Calculations on Sr2Ni4AlGe3 (space group P-4m2) with DFT-r2SCAN yield a bulk resistivity times mean free path along the axis where the product is largest of 24.9 ×10⁻¹⁶ Ω m².
Calculations on monoclinic Ti8Si2Sb (space group C2/m, no. 12) with DFT-r2SCAN yield a bulk resistivity times mean free path along the axis where the product is largest of 48.4 ×10⁻¹⁶ Ω m².
With DFT-r2SCAN, we obtain for MgPt4Zn2Ge (space group P4/mmm) a bulk resistivity times mean free path along the axis where the product is largest of 15.3 ×10⁻¹⁶ Ω m².
With DFT-r2SCAN, we obtain for monoclinic FeNi (space group C2/m, no. 12) a bulk resistivity times mean free path along the axis where the product is largest of 11.0 ×10⁻¹⁶ Ω m² and a degree of spin polarization of the current of 64 %.